Computed values

r2SCAN predicts that trigonal TiPd7Cu4 (P-3m1) has a mean imaginary part of the interband dielectric function from 800 to 2500 nm of 47.
r2SCAN gives cubic LaMgCd2 (Fm-3m) a mean imaginary part of the interband dielectric function from 800 to 2500 nm of 22.
r2SCAN predicts that tetragonal MnPt5Sb (P4/mmm) has a mean imaginary part of the interband dielectric function from 800 to 2500 nm of 41.
r2SCAN predicts that orthorhombic LaYPt2Ge4 (Immm) has a mean imaginary part of the interband dielectric function from 800 to 2500 nm of 22.
r2SCAN gives tetragonal RhPdGa2 (P4/mmm) a mean imaginary part of the interband dielectric function from 800 to 2500 nm of 17.
r2SCAN gives hexagonal Sc2NiP2 (P6_3/mmc) a mean imaginary part of the interband dielectric function from 800 to 2500 nm of 19.
r2SCAN+rVV10 gives tetragonal Y5BiTe4 (I4/mmm) a mean imaginary part of the interband dielectric function from 800 to 2500 nm of 4.0.
r2SCAN predicts that TaPd2Pt5 (I4/mmm) has a mean imaginary part of the interband dielectric function from 800 to 2500 nm of 66.
r2SCAN gives orthorhombic WMo5 (Cmmm) a mean imaginary part of the interband dielectric function from 800 to 2500 nm of 21.
r2SCAN gives trigonal Sc3ZrSn2N2 (P3m1) a mean imaginary part of the interband dielectric function from 800 to 2500 nm of 32.
r2SCAN gives tetragonal Pd2AuGa (P4/mmm) a mean imaginary part of the interband dielectric function from 800 to 2500 nm of 43.
r2SCAN gives YZrNi2 (P21/m) a mean imaginary part of the interband dielectric function from 800 to 2500 nm of 40.